DFT results

BaY₂Te₃ in P3̄m1 | r2SCAN, for the best-conducting or the mean polarisation | energy ħω_pl of the lowest plasma resonance (highest-conductivity or mean polarisation) 1.81 eV
Y₃SnSe₂ in P3̄m1 | r2SCAN, for the best-conducting or the mean polarisation (remark: above a zero of ε1 at 1.48 eV that is too damped to count) | energy ħω_pl of the lowest plasma resonance (highest-conductivity or mean polarisation) 15.31 eV
Sn₄As₂Te in R3̄m | r2SCAN, for the best-conducting or the mean polarisation (remark: above a zero of ε1 at 0.35 eV that is too damped to count) | energy ħω_pl of the lowest plasma resonance (highest-conductivity or mean polarisation) 15.21 eV
Sc₄ON₃ in Pm3̄m | r2SCAN, for the best-conducting or the mean polarisation | energy ħω_pl of the lowest plasma resonance (highest-conductivity or mean polarisation) 1.83 eV
Sc₄SbTeBr₄ in P2/m | r2SCAN, for the best-conducting or the mean polarisation | energy ħω_pl of the lowest plasma resonance (highest-conductivity or mean polarisation) 1.67 eV
Ca₂GeSi₃ in Imm2 | r2SCAN, for the best-conducting or the mean polarisation (remark: above a zero of ε1 at 2.36 eV that is too damped to count) | energy ħω_pl of the lowest plasma resonance (highest-conductivity or mean polarisation) 14.90 eV
LiHf₃N₄ in I4̄3m | r2SCAN, for the best-conducting or the mean polarisation (remark: above a zero of ε1 at 1.78 eV that is too damped to count) | energy ħω_pl of the lowest plasma resonance (highest-conductivity or mean polarisation) 16.19 eV
Na₈PdGa in P4/nmm | r2SCAN, for the best-conducting or the mean polarisation | energy ħω_pl of the lowest plasma resonance (highest-conductivity or mean polarisation) 6.21 eV
Sr8Ni7H24 in Pm-3m | r2SCAN, for the best-conducting or the mean polarisation | energy ħω_pl of the lowest plasma resonance (highest-conductivity or mean polarisation) 2.01 eV
NaLi₃Cu₂Sn₂ in P4̄m2 | r2SCAN, for the best-conducting or the mean polarisation | energy ħω_pl of the lowest plasma resonance (highest-conductivity or mean polarisation) 2.12 eV
rhodium ditelluride in Pnnm | r2SCAN, for the best-conducting or the mean polarisation (remark: above a zero of ε1 at 1.21 eV that is too damped to count) | energy ħω_pl of the lowest plasma resonance (highest-conductivity or mean polarisation) 18.42 eV
4Hb-tantalum(IV) sulfide | r2SCAN, for the best-conducting or the mean polarisation (remark: above a zero of ε1 at 1.46 eV that is too damped to count) | energy ħω_pl of the lowest plasma resonance (highest-conductivity or mean polarisation) 21.85 eV
CuZnS₂ in R3m | r2SCAN, for the best-conducting or the mean polarisation | energy ħω_pl of the lowest plasma resonance (highest-conductivity or mean polarisation) 1.22 eV
Y₂ON in I4₁/amd | r2SCAN, for the best-conducting or the mean polarisation | energy ħω_pl of the lowest plasma resonance (highest-conductivity or mean polarisation) 2.70 eV
Ti6Ta5NbN14 in P1 | r2SCAN, for the best-conducting or the mean polarisation (remark: above a zero of ε1 at 0.37 eV that is too damped to count) | energy ħω_pl of the lowest plasma resonance (highest-conductivity or mean polarisation) 15.52 eV
SrZn₅ in P6/mmm | r2SCAN, for the best-conducting or the mean polarisation (remark: above a zero of ε1 at 1.42 eV that is too damped to count) | energy ħω_pl of the lowest plasma resonance (highest-conductivity or mean polarisation) 11.57 eV
Li10Ca9La6Mg4Au16Te15 in P4/mmm, wavelength: 633, thickness: 10 | r2SCAN, for the best-conducting or the mean polarisation (remark: above a zero of ε1 at 2.49 eV that is too damped to count) | energy ħω_pl of the lowest plasma resonance (highest-conductivity or mean polarisation) 10.05 eV
Na₃IrB in P4/nmm | r2SCAN, for the best-conducting or the mean polarisation (remark: above a zero of ε1 at 3.20 eV that is too damped to count) | energy ħω_pl of the lowest plasma resonance (highest-conductivity or mean polarisation) 8.48 eV
CaAuAl in Pnma | r2SCAN, for the best-conducting or the mean polarisation (remark: above a zero of ε1 at 1.92 eV that is too damped to count) | energy ħω_pl of the lowest plasma resonance (highest-conductivity or mean polarisation) 12.65 eV
Tl₂HgInO₄ in P4/mmm | r2SCAN, for the best-conducting or the mean polarisation | energy ħω_pl of the lowest plasma resonance (highest-conductivity or mean polarisation) 2.05 eV
Sr2VMoO6 in P4/mmm | r2SCAN, for the best-conducting or the mean polarisation | energy ħω_pl of the lowest plasma resonance (highest-conductivity or mean polarisation) 2.11 eV
SrLa₃Te₄ in Pm3̄m, wavelength: 555, thickness: 200 | PBEsol, for the best-conducting or the mean polarisation (remark: above a zero of ε1 at 1.50 eV that is too damped to count) | energy ħω_pl of the lowest plasma resonance (highest-conductivity or mean polarisation) 10.04 eV
Zr3C2Cl2 in R-3m | r2SCAN, for the best-conducting or the mean polarisation (remark: above a zero of ε1 at 1.77 eV that is too damped to count) | energy ħω_pl of the lowest plasma resonance (highest-conductivity or mean polarisation) 11.38 eV
LiNi₂Al₄ in R3̄m, wavelength: 800, thickness: 10 | PBEsol, for the best-conducting or the mean polarisation | energy ħω_pl of the lowest plasma resonance (highest-conductivity or mean polarisation) 1.92 eV
Bi₁₇Te₂ in R3̄m | r2SCAN+rVV10, for the best-conducting or the mean polarisation (remark: above a zero of ε1 at 0.52 eV that is too damped to count) | energy ħω_pl of the lowest plasma resonance (highest-conductivity or mean polarisation) 13.83 eV
Mg₂RhAg in Fm3̄m, wavelength: 633, thickness: 10 | PBEsol, for the best-conducting or the mean polarisation (remark: above a zero of ε1 at 5.17 eV that is too damped to count) | energy ħω_pl of the lowest plasma resonance (highest-conductivity or mean polarisation) 10.51 eV
Pt3S4 in Fmmm | r2SCAN+rVV10, for the best-conducting or the mean polarisation (remark: above a zero of ε1 at 0.74 eV that is too damped to count) | energy ħω_pl of the lowest plasma resonance (highest-conductivity or mean polarisation) 8.80 eV
TiVSi₄ in F222, wavelength: 250, thickness: 10 | PBEsol, for the best-conducting or the mean polarisation (remark: above a zero of ε1 at 0.71 eV that is too damped to count) | energy ħω_pl of the lowest plasma resonance (highest-conductivity or mean polarisation) 19.64 eV
CaBi₂ in Cmcm | r2SCAN, for the best-conducting or the mean polarisation | energy ħω_pl of the lowest plasma resonance (highest-conductivity or mean polarisation) 14.27 eV
ZnHf₄S₈ in F4̄3m | r2SCAN+rVV10, for the best-conducting or the mean polarisation (remark: above a zero of ε1 at 1.36 eV that is too damped to count) | energy ħω_pl of the lowest plasma resonance (highest-conductivity or mean polarisation) 20.12 eV
BaCa₂LaIr in P4/mmm | r2SCAN, for the best-conducting or the mean polarisation (remark: above a zero of ε1 at 0.44 eV that is too damped to count) | energy ħω_pl of the lowest plasma resonance (highest-conductivity or mean polarisation) 9.27 eV
Ti3O2NF3 in Cmmm | r2SCAN, for the best-conducting or the mean polarisation | energy ħω_pl of the lowest plasma resonance (highest-conductivity or mean polarisation) 2.31 eV